Simulation summary

tetragonal LiCmOSe (P4/nmm, No. 129); DFT (r2SCAN); me* 0.37 m0
orthorhombic Zr₈Co₂RhCu (C222, No. 21); DFT (r2SCAN); average volume per atom 19.0 Å3/atom
hexagonal V₄ZnC₂As (P6̄m2, No. 187); DFT (r2SCAN); average volume per atom 11.8 Å3/atom
orthorhombic EuNi₂P₄ (Fddd, No. 70); DFT (r2SCAN); logarithmic volume derivative of the magnetic moment 0.05; B 116 GPa
monoclinic La₃Cu₄In₂ (C2/m, No. 12); DFT (r2SCAN); free-carrier plasma energy without interband screening 3.02 eV; minimum Drude plasma frequency over polarization directions 2.42 eV; energy of the lowest plasmon mode 11.84 eV; localised surface plasmon Q factor (−ε1/ε2) for 633 nm light 0.39; percentage of solar radiation absorbed by an opaque slab 40 %; luminous transmittance T_lum for a 10 nm thin film 31 %
Tl2ThU3O12 (R-3m); DFT (r2SCAN); electron DOS mass mde 9.6 m0; CB effective density of states at room temperature 7.4e+20 per cm³; energy difference between the first and second conduction bands 0.01 eV; mh* 2.9 m0; effective hole mass for density of states calculations 5.4 m0; Nv at room temperature 3.1e+20 per cm³
C10H4I2O3 (P-1); hybrid DFT (HSE06); calculated Eg^dir 3.11 eV; calculated electronic band gap Eg with SOC included 2.95 eV; calculated lowest direct energy gap with spin–orbit effects 3.03 eV
monoclinic NaVP₂Se₆ (C2, No. 5); hybrid DFT (HSE06); calculated band gap 1.78 eV
triclinic C₁₃H₁₂N₂O (P1̄, No. 2); r²SCAN+rVV10; me* 4.60 m0
tetragonal Ta₅W₄Ir (P4/mmm, No. 123); DFT (r2SCAN); ε1 at 633 nm -5.1; ε″(633 nm) 21
orthorhombic Ba₂MgHfSe₅ (Cmc2₁, No. 36); r²SCAN+rVV10; 5p orbital population per Ba atom (occupied states) 6.0; occupied Ba 5p band center relative to the valence band maximum -12.24 eV; 5d orbital population per Hf atom (occupied states) 2.6; 4p orbital population per Se atom (occupied states) 5.1; occupied Se 4p band center relative to the valence band maximum -1.79 eV
triclinic Li₅Mn₃Fe₂O₁₀ (P1̄, No. 2); hybrid DFT (HSE06); calculated band gap 2.92 eV
monoclinic CaGaTaO₅ (C2/c, No. 15); r²SCAN shifted to the HSE06 gap; refractive index along the b axis at 589 nm 1.94; refractive index n at 42° from [100] (λ = 589 nm) 1.95; index of refraction at 589 nm for light polarized 18° from the c-axis 1.96
monoclinic Cu₅Sn (C2, No. 5); DFT (r2SCAN); copper 3d density of states at the Fermi energy per eV per copper atom 0.090; tin 5s density of states at the Fermi energy per eV per tin atom 0.078; tin 5p density of states at the Fermi energy per eV per tin atom 0.36
trigonal Ta₂CTe₂ (P3̄m1, No. 164); r²SCAN+rVV10; electric field gradient Vzz at Ta -4.42 ×10²¹ V/m²; EFG asymmetry (Ta) 0.00; magnitude of CQ(Ta) 339 MHz; highest Ta NQR frequency 72.6 MHz; electric field gradient Vzz at C -0.06 ×10²¹ V/m²; EFG asymmetry (C) 0.00
monoclinic Cs₂V₂O₅ (C2/m, No. 12); r²SCAN+U; 5p orbital population per Cs atom (occupied states) 5.9; occupied Cs 5p band center relative to the valence band maximum -8.89 eV; 3d orbital population per V atom (occupied states) 3.0; occupied V 3d band center relative to the valence band maximum -3.64 eV; 2p orbital population per O atom (occupied states) 5.0; occupied O 2p band center relative to the valence band maximum -3.96 eV